First-principles data

TaNbP4 (Cm), (010) surface, 6.5 Å film by revTPSS => electron work function 4.47 eV